DFT results

1. 4H-SiC, Pt_Si center, 4H polytype, charge -1, spin 3/2, on the hexagonal site of Si, about C3v symmetry, nucleus: Si with 4 C at 1.87 to 1.89 Å, 6.19 Å from the atom with the most spin, mean of 3 alike: DD-PBE0 on HSE06 geometries (remark: the isotropic part lacks core polarization) isotropic ²⁹Si hyperfine coupling a -2.44 MHz, axial ²⁹Si hyperfine coupling b (A∥ = a + 2b) -0.18 MHz
2. diamond cubic Si (Fd-3m), Au on Si's site next to interstitial Na, charge +1, spin 1/2, about Cs symmetry, nucleus: Si with 3 Si at 2.33 to 2.36 Å and 1 Au at 2.42 Å, with the most spin, mean of 2 alike: r2SCAN on HSE06 geometries (remark: the ground state is unsure; the isotropic part lacks core polarization) isotropic ²⁹Si hyperfine coupling a -60.6 MHz, axial ²⁹Si hyperfine coupling b (A∥ = a + 2b) -21.3 MHz